Crystal, Case, Method, Remark, Minimum adsorbate–substrate bond length d(Br–Zn) [Å], max. Br-Zn bond length (adsorbate-substrate) [Å], d(H···A) of the H-bond accepted from O [Å], Vertical distance above the highest heavy atom of the adsorbate-free surface [Å]
"(0001)-oriented wurtzite-phase ZnO, surface-hydroxylated to 5.6 bridging OH groups/nm²", "Br atom (bonded to 2 Zn of the surface; accepting an H bond from O) of reacted HBr (split into Br (on Zn) and H (on O)), coverage 0.92 per nm²", r²SCAN+rVV10, the slab has an unscreened polarization field; other products may be lower, 2.63, 2.71, 2.47, 0.8